Calculated properties

At the hybrid DFT (HSE06) level, Ca3InAs3 [Pnma] shows a calculated minimum direct band gap of 1.37 eV.